Q: What does rev-vdW-DF2//r2SCAN+rVV10 give for the reaction [C2H5O]* + Hf(NEtMe)4 → NEtMe* + [C2H5O]Hf(NEtMe)3 (Hf(NEtMe)4 = tetrakis(ethylmethylamido)hafnium) at a full inhibitor layer of ethanol (bound by EtOH → C2H5O* + ½ H2; 5.7 per nm²), less one molecule per cell, on Ru (0001), bare (surface cell area 1.57 nm²) (remark: not checked against measurements)?
A: The reaction energy (from the separated reactants to the adsorbed products) is -0.08 eV.

Task: estimate the RPBE + Boltzmann transport with electron-phonon scattering result for CsCl-type IrAl (remark: the same calculation in r2SCAN missed its lab check on Hall coefficients for a constant mean free path).
Answer: ordinary weak-field Hall coefficient at 295 K (negative if electron-like) 2.25 ×10⁻¹⁰ m³/C and phonon-limited Hall mobility at 295 K 62 cm²/(V s)

Task: estimate the DFT-LDA result for perovskite SrTiO₃ with 1 Zn substituting for Ti and 1 O vacancy per 8 formula units (configuration: lowest-energy found, stress: none, space group: Pm, axes: pseudocubic (a ≤ b ≤ c)) (remark: not checked against measurements).
Answer: lattice constant a 3.842 Å, lattice constant b 3.852 Å, lattice constant c 3.876 Å, volume per formula unit 57.37 Å³, mean bond angle at the anions that join octahedra 170.4 degrees and largest deviation of a cell angle from 90° 0.1 degrees

Task: estimate the HSE06 hybrid DFT result for N on Ga's site in wurtzite GaN in P63mc (charge +3, spin 1/2, about Cs symmetry, nucleus: Ga with 4 N at 1.94 to 1.96 Å, 4.73 Å from the atom with the most spin, mean of 2 alike) (remark: the sign means little, as η is near 1).
Answer: quadrupole coupling eQVzz/h of ⁶⁹Ga -4.30 MHz and field-gradient asymmetry η 0.93

Task: estimate the r2SCAN+rVV10 result for the reaction Hf(NEtMe)4 → Hf(NEtMe)3* + NEtMe* (Hf(NEtMe)4 = tetrakis(ethylmethylamido)hafnium) on amorphous Al₂O₃ with 7.2×10¹⁴ OH/cm² (surface cell area 2.22 nm²) (remark: not checked against measurements; one patch of a glass that a learned potential made; the slab has a lower form).
Answer: reaction energy (from the separated reactants to the adsorbed products, with the surface annealed) -1.42 eV

Q: What does rev-vdW-DF2//r2SCAN+rVV10 give for the reaction Ru(tmm)(CO)3 → Ru(tmm)(CO)2* + CO* (Ru(tmm)(CO)3 = tricarbonyl(trimethylenemethane)ruthenium) at a full inhibitor layer of ethanol (bound by EtOH → C2H5O* + ½ H2; 6.7 per nm²) on bare TiN(100) (1.78 nm² cell) (remark: not checked against measurements; its electronic state is in doubt)?
A: The activation barrier (from the adsorbed state) is 2.51 eV.

Q: What does vdW-DF2 give for HfCp2Me2 adsorbed on Co(0001), with a full layer of H in fcc hollows (undissociated, 1.19 molecules/nm²) (remark: not checked against measurements)?
A: The adsorption energy (negative if bound) is -0.62 eV.

Q: What does RPBE//r2SCAN+rVV10 give for the etch reaction CuCl2(s) + H2(g) → CuHCl(g) + HCl(g) of solid CuCl₂ in C2/m (remark: only r2SCAN+rVV10 has a lab check's verdict)?
A: The overall reaction energy per atom removed is 1.67 eV.